DFT results

RPBE on r2SCAN geometries predicts that Cu solute in orthorhombic Ni2Si (Pnma, #62) (Δμi ≤ 0 and vacancy E_f ≥ 0 as the only bounds on the rich limits, no limits from other compounds) (remark: the same calculation in r2SCAN missed its lab check) has an equilibrium activation energy of diffusion by Ni vacancies, from its most stable site (Ni-rich) of 3.17 eV and an equilibrium activation energy of diffusion by Ni vacancies, from its most stable site (Si-rich) of 1.34 eV.